- AlN(10-10) (P63mc) covered by Co(100) (Fm-3m): r2SCAN+rVV10 (remark: this method failed a lab check: work of separation) work of separation 2.39 J/m²
- Si2N2O(010) (Cmc21) covered by FeAl3Si2(110) (Pbcn): r2SCAN+rVV10 (remark: this method failed a lab check: work of separation) work of separation 2.70 J/m²
- Ti2AlC(0001) (P63/mmc) contact on MoO3(100) (Pnma): r2SCAN+rVV10 with HSE06 band edges (remark: this method failed a lab check: a barrier's change between two metals on one substrate) electron barrier 0.185 eV, hole barrier 3.02 eV
- Fm-3m PbTe(100) on Cmce Ta3I7(001): r2SCAN+rVV10 with HSE06 band edges valence offset (film less substrate) 0.954 eV, conduction offset (film less substrate) 0.0962 eV
- film of TiO2(101) (I41/amd) on BaSb2O6(10-11) (P-31m): r2SCAN+rVV10 with HSE06 band edges valence offset (film less substrate) 0.778 eV, conduction offset (film less substrate) -0.495 eV
- Fm-3m MgO(100) on Fm-3m SnTe(100): r2SCAN+rVV10 work of separation 0.410 J/m², shortest distance across 3.09 Å, interface dipole -0.399 eV
- CsPbBr3(100) (Pm-3m) covered by KZnF3(100) (Pm-3m): r2SCAN+rVV10 work of separation 0.988 J/m², shortest distance across 2.51 Å, interface dipole -0.305 eV
- FeSi(100) (P213) covered by LaCu2(10-11) (P6/mmm): r2SCAN+rVV10 (remark: this method failed a lab check: work of separation) work of separation 3.01 J/m²